compound, case, functional, remark, result
gas-phase ion-pair formation e⁻ + Pt(CO)2(PMe3) → Pt(CO)2⁻ + PMe3⁺ + e⁻, -, r2SCAN-D4//ωB97X-D3(BJ), not checked against measurements, 0 K thermochemical threshold energy 7.91 eV
"amorphous mixed oxide of indium, gallium and zinc in the atomic proportions 2:1:2", "In atom (bonded to 6 O; 2.64 Å from the defect) at interstitial H (charge +1; as a hydroxyl; nearest metals Zn at 2.5 Å, In at 2.6 Å, In at 2.7 Å, Zn at 2.9 Å and In at 3.1 Å)", HSE06 on r2SCAN geometries, "such values missed their lab check, which had only other elements; a learned potential made the glass", ¹¹⁵In C_Q 95 MHz
"amorphous mixed oxide of indium, gallium and zinc in the atomic proportions 3:2:1", "O atom (bonded to 2 In and 1 Ga; 2.98 Å from the defect) at interstitial H (charge -1; as H on metal; nearest metals In at 1.8 Å, Ga at 2.4 Å, Ga at 2.9 Å, In at 2.9 Å and Zn at 3.0 Å)", r2SCAN meta-GGA, "not checked against measurements; a learned potential made the glass; usually not the lowest form at this charge; without the cell's charged background, about 0.2 eV higher per unit of positive charge; with the core hole its sign may differ", O 1s XPS binding energy shift (initial-state approximation) referenced to the mean of all O sites in the defect-free film -0.85 eV; change in the atom's initial-state O 1s binding energy on introducing the defect -0.05 eV
reaction Mo(C6H6)2* → Mo(cyclo[CCHCHCHCHCH])(C6H6)* + H* on Si-terminated tetragonal MoSi2(112) precovered with 19.4 Mo per nm², surface cell area 1.65 nm², RPBE//rev-vdW-DF2, "the barrier may be far too high, as the path may not begin at the reactant's lowest pose; the surface itself rearranges", E_TS − E(gas-phase reactant) -2.02 eV